DFT (r2SCAN) predicts that triclinic Ag2Ga2SSe3 in P1, triclinic (P1 chemical order, 50% hetero-pairs) has a density of states within about 0.4 eV of the Fermi level of 0.135 states/eV per atom and an energy relative to the C2 order of 145.5 meV/atom.